First-principles data

Calculations on Hf-site vanadium in monoclinic HfO2 (P21/c, no. 14) (charge -2, spin 3/2, about C1 symmetry, nucleus: V with 6 O at 2.04 to 2.29 Å, part of the defect and with the most spin) with r2SCAN on HSE06 geometries (remark: transition-metal guests' couplings missed their lab check; the orbital term is left out, and may be large) yield a ⁵¹V isotropic HFCC of -118 MHz and an A_dip(⁵¹V) (A_∥ = A_iso + 2A_dip) of 4.37 MHz.
With HSE06, we obtain for an O vacancy in a stack of amorphous Al2O3 sandwiched between TiN(001) electrodes (in a-Al2O3, 6.8 Å from the outermost atomic plane of the electrode at interface 2, coordinated by 3 Al, 8.6×10¹³ cm⁻²) (remark: one site in one model; not checked against measurements) an E(O in the electrode on an inner N site, that N displaced towards or into the interface) − E(O at this site) of 5.85 eV.
With r2SCAN-D4//ωB97X-D3(BJ), we obtain for an intermediate in the gas-phase ligand-exchange reaction NbHF4 + BH3 → NbH2F3 + BH2F (singlet spin state, old bonds retained alongside the new) (remark: not checked against measurements) an enthalpy change from the free reactants at 298 K of -76.2 kJ mol⁻¹.
With RPBE at r2SCAN's lattice, we obtain for a Cl–P defect pair (Cl_C–P_Si) in 4H-CSi (P63mc, no. 186) (4H polytype, charge +2, Cs symmetry, local vibrational mode: the 3rd highest of 3, mostly of atoms other than the defect's P, in a phonon gap) (remark: its lab check passed, but had no case like this) a harmonic frequency ω of 663 cm⁻¹.
Calculations on initially bare Rh(100), after adsorbing 13.9 I per nm² (1.15 nm² cell) with rev-vdW-DF2//r2SCAN+rVV10 (remark: a rebuilt layer, which a real surface needn't reach; r2SCAN+rVV10 missed its lab check on level shifts; r2SCAN+rVV10's magnetism here may be an artefact) yield a surface work function of 5.94 eV and a shift in work function (ΔΦ) caused by the surface modification of 0.56 eV.
Calculations on the etch step (*Ge)GeH2Cl + HF(g) + H2O(g) → *GeH + GeH2ClF(g) + H2O(g) (HF breaking the last Ge-Ge back bond, with H2O as the proton's relay) on H-terminated Ge(111) (one H per surface Ge atom) (simulation cell of 1.25 nm²) with HSE06-D3(BJ)//r2SCAN+rVV10 (remark: not checked against measurements) yield a total adsorption energy of the two co-adsorbed reactants (negative for exothermic adsorption) of -0.76 eV, a reaction energy ΔE_r (free reactants → free products) of 0.35 eV, a final-state energy relative to the separated reactants (products still adsorbed) of -0.26 eV and a desorption energy E_des of both gas-phase products of 0.61 eV.
With RPBE//rev-vdW-DF2, we obtain for Si3H8(ads) → SiH3SiH2(ads) + SiH3(ads) on Si-terminated WSi2(112) (tetragonal phase) precovered with 4.8×10¹⁴ CH3 per cm² (in-plane cell area 1.24 nm²) (remark: the barrier may be too high, as the path starts above the reactants' lowest state; the layer rearranges into a higher form than its reference, and a lower one may exist; DFT didn't follow the whole path; the reactant is unbound in this method, so this means little) an activation energy from the adsorbed reactant of 2.62 eV.
Calculations on an O atom (bonded to 2 In and 2 Zn; 3.30 Å from the defect) at interstitial H (charge +1; as a hydroxyl; nearest metals Zn at 2.3 Å, Zn at 2.4 Å, In at 2.6 Å, In at 2.8 Å and In at 2.9 Å) in non-crystalline In-Zn oxide of metal composition In:Zn = 1:3 with LAK on r2SCAN geometries (remark: such values missed their lab check; a learned potential made the glass) yield a nuclear quadrupole coupling constant C_Q of ¹⁷O of -2.61 MHz.
With RPBE on r2SCAN geometries, we obtain for Pt_Ti substitutional defect in amorphous Ti42Si8N50 (averaged over the different sites) (remark: not checked against measurements; a learned potential made the glass) an E_sub with μ_Pt and μ_Ti set to the bulk elements of 2.70 eV.
Calculations on a B–Be defect pair (B_Ga–Be_Ga) in wurtzite GaN (P63mc, no. 186) (spin magnetic moments of 1 and 0 μB in charge states 0 and -1, respectively) with DD-r2SCAN (remark: the pair isn't bound at some charges; from an extrapolated curve; such barriers missed their lab check, and real ones can be far lower) yield a Marcus activation energy for electron capture by the defect in charge state 0 of 0.37 eV, a classical h⁺ capture barrier (CCD curve crossing, q_initial = -1) of 0.00 eV and a Marcus barrier height for hole trapping at the defect with charge -1 of 0.00 eV.
With RPBE on r2SCAN+rVV10 geometries, we obtain for a shorted metal-ferroelectric-metal structure of Pca2_1 Hf0.5Zr0.5O2(001) with W(110) as top and bottom electrodes (8 cation planes, ordered alloy, bcc W in-plane strained to the film, abrupt interfaces and one domain, polarization from a cubic fluorite reference pointing toward the top interface, single O atom inserted between cation planes 7 and 8 from the bottom, one per 79 Å², neutral) (remark: not checked against measurements) an added-O formation energy with O2 at 0 K as reference, no corrections of -1.75 eV.
Calculations on a surface Ta atom (bonded to 3 N, and to 2 O and Cl of the adsorbate; level with the adsorbate-free surface's top heavy atom) beside reacted MoO2Cl2 (split into ClMo (on Ta), 2 × O (on Ta) and Cl (on Ta)) on bare θ-TaN(0001), ending in Ta (coverage 1.12 per nm²) with r2SCAN on r2SCAN+rVV10 geometries (remark: the surface is metastable, as it has a lower form; other products may be lower) yield a Bader charge on Ta in the ground state of 1.76 e and a q_Bader(Ta) with the core hole (hole charge included) of 1.24 e.
With binary-encounter-Bethe (BEB) theory on Hartree-Fock orbitals with an ωB97M-V threshold, we obtain for gaseous CFClBr2 (name: dibromochlorofluoromethane) (remark: this method missed its lab check) a σ_max (total electron-impact ionization) of 12.6 Å².
With PBEsol, we obtain for a CuInP2S6-type monolayer of CuGaP2Se6 (row-wise antipolar order (alternate rows of unit cells flipped), polar-phase lattice constants) (remark: not checked against measurements) an energy relative to the polar phase of -43.9 meV per 10-atom cell.
Calculations on Mg-site Rh in B1 MgO (spin magnetic moments of 1 and 2 μB in charge states 0 and -1, respectively) with HSE06 + one-dimensional multiphonon theory (remark: the carrier changes its orbital on the way; depends on where the coupling is taken; such values missed their lab check badly, and real capture can be far faster) yield an electron-capture cross section of the 0 charge state at 300 K, direct multiphonon process of 5.6e-19 cm², an electron-capture cross section of the 0 charge state at 150 K, direct multiphonon process of 7.2e-19 cm², an electron-capture cross section of the 0 charge state at 450 K, direct multiphonon process of 5.1e-19 cm², a nonradiative electron capture coefficient at 300 K, direct multiphonon emission, for a center initially in charge state 0 of 1.1e-11 cm³/s and an apparent activation energy for thermally activated electron capture, from σ_n(T) near 300 K, capture at charge 0 of -0.01 eV.
Calculations on a two-layer heterojunction with InSe above and polar α-In2Se3 below (cells: 1×1 on 1×1, strained to fit: polar layer, polar-layer dipole: from away (initial) to toward InSe (final)) with optB86b-vdW (remark: not checked against measurements; sensitive to the choice of valence shells) yield a ΔE per unit area of 0.96 meV/Å^2.
With rev-vdW-DF2, we obtain for SiH2I2/Si-terminated NiSi2(111) with an I precoverage of 6.1 nm⁻² (in-plane cell area 1.15 nm²) an I–Si bond length in the adsorbate of 2.46 angstrom and a Si–H bond length in the adsorbate of 1.49 angstrom.
With DLPNO-CCSD(T)/CBS//B3LYP-D4 plus ωB97M-V/SMD solvation, we obtain for the breaking of the Si-O bond in a cluster model of SiO2, SiF3-OSiH3, on reaction with F⁻ in the aqueous phase (1 extra explicit H2O, etchant concentration 1 mol/L, stepwise via adduct) (remark: this method missed its lab check; the change with temperature is unreliable; with so few waters the barrier may be far off) a log10(k_Eyring/s⁻¹) per bond at 80 °C with 1 mol/L etchant of 0.1.
With r2SCAN, we obtain for a free-standing 4.1 nm thick (001) film of TaAs (I41md) (28 atomic layers, unlike faces with the top one Ta-terminated, 300 K, current along the more conductive in-plane <100> axis, by projection on atomic spheres) (remark: the relaxation wasn't fully converged; magnetic here, unlike the bulk, perhaps spuriously; its moments are unsure) a fraction of the ballistic conductance carried by layer 7 from the top (Ta) of 3.8 %, a fraction of the ballistic conductance carried by layer 8 from the top (As) of 0.5 %, a fraction of the ballistic conductance carried by layer 9 from the top (Ta) of 2.7 %, a fraction of the ballistic conductance carried by layer 10 from the top (As) of 0.5 %, a fraction of the ballistic conductance carried by layer 11 from the top (Ta) of 2.9 % and a fraction of the ballistic conductance carried by layer 12 from the top (As) of 0.4 %.
Calculations on a C atom (bonded to 3 H and C; one of 6 alike) of intact adsorbed W(NtBu)2(NMe2)2 on bare Cu(111) (coverage 0.67 per nm²) with r2SCAN ΔSCF on r2SCAN+rVV10 geometries (remark: not checked against measurements) yield an initial-state part of the C 1s shift (relative to C bonded to 3 H and C in gaseous W(NtBu)2(NMe2)2, after adding the adsorbate-free surface's work function) of 1.60 eV.
With harmonic transition-state theory on rev-vdW-DF2, we obtain for the reaction Ru(CH2CHCHCH2)(PhEt)* → Ru(CH2CHCHCH2)* + PhEt* on Ru(10-15) precovered with 5.9 CO per nm² (1.69 nm² cell, PhEt: ethylbenzene) (remark: this method missed its lab check on clean surfaces' barriers; any barrier to entering the layer is left out; the saddle is mainly another motion than the bond's breaking; may be too fast, as any rise to the separated fragments isn't counted) a log10(reaction probability per collision from the gas) at 300 °C, site blocking by the layer ignored of 0.0.
Calculations on B bound to a monovacancy in V (Im-3m, no. 229) (relative to the vacancy-free host, B adjacent to 14 V, B2H6 as B source and H2 as by-product) with r2SCAN+rVV10 on rescaled r2SCAN geometries (remark: not checked against measurements; run without spin, though r2SCAN would give the crystal moments) yield a solution energy E_sol excluding zero-point energy of 0.33 eV and a ΔE_sol (with r2SCAN ZPE correction) of -0.06 eV.
With r2SCAN, we obtain for a Ga atom (with a share of the trapped electrons; neighbours O at 1.87, 1.88 and 1.92 Å; nearest metal Ga at 2.39 Å; 1.69 Å from the defect) at an O vacancy (charge 0; the missing O was bonded to 2 Ga and 1 Zn; nearest metals Ga at 1.7 Å, Ga at 1.7 Å, Zn at 2.8 Å, Ga at 3.2 Å and Ga at 3.3 Å) in In-Ga-Zn oxide (amorphous, 1:3:2 metal atomic ratio) (remark: such values missed their lab check; a learned potential made the glass) a C_Q (e²qQ/h) of ⁷¹Ga of -22.0 MHz and a η_Q of 0.07.
Calculations on gaseous HfCl3(NiPr2) (name: trichloro(diisopropylamido)hafnium) with binary-encounter-Bethe (BEB) theory on G0W0 levels//ωB97X-D3(BJ) (remark: not checked against measurements) yield a total cross section for ionization by electron impact at 70 eV of 33.7 Å², a total cross section for ionization by electron impact at 100 eV of 32.5 Å², a total cross section for ionization by electron impact at 200 eV of 25.5 Å², a total cross section for ionization by electron impact at 500 eV of 14.8 Å² and a total cross section for ionization by electron impact at 1000 eV of 8.91 Å².